| Compound | Space group | System | Theory | Remark | Result |
|---|---|---|---|---|---|
| HfO2 | Pca21 | Y on Hf's site next to a vacancy of O, charge +2, spin 1/2, on the O site with 3 Hf at a mean 2.10 Å, about C1 symmetry, nucleus: Hf with 7 O at 2.08 to 2.23 Å, 2.11 Å from the atom with the most spin | r²SCAN on HSE06 geometries | the electron may be partly the host's own | net spin on the atom (in its Voronoi cell) -0.007 electrons |
| Ge-Ge bond of the germanium cluster model Ge(GeH3)3-GeH3 undergoing oxidation by H2O2 plus NH3 in aqueous solution | - | one-step oxidation mechanism, with 3 additional explicit waters, etchant as a preformed complex at 1 M | LC-ωPBE-D3(BJ)/SMD//B3LYP-D4 | this method missed its lab check; ωB97M-V's barriers for Ge and SiGe are far above those from measured etch rates | Gibbs energy barrier at 25 °C (largest rise from the reactants or any minimum reached first) 164.3 kJ/mol; log10 of the Eyring rate per bond in s⁻¹ (25 °C, 1 mol/L of preassociated etchant) -16.0 |